{"formula": "RhScBaO6", "sg": "#163", "case": "biaxially strained by -3% in the (0001) plane", "xc": "r2SCAN meta-GGA", "calculated electronic band gap [eV]": 0.00}
{"formula": "ZrCdN2", "sg": "#141", "xc": "HSE06 hybrid DFT", "calculated electronic band gap [eV]": 1.58}
{"formula": "Mn4CoFe4", "sg": "#139", "xc": "PBEsol+DMFT", "max. long-lived d moment (PM state) [μB]": 0.732, "max. d-shell μ_inst [μB]": 2.164, "quasiparticle mass renormalisation": 1.859}
{"formula": "MoCo5", "sg": "Cmmm", "case": "-1.5% biaxial strain in the (100) plane", "xc": "MACE-MPA-0 (machine-learned potential)", "atomic volume [A^3/atom]": 11.2}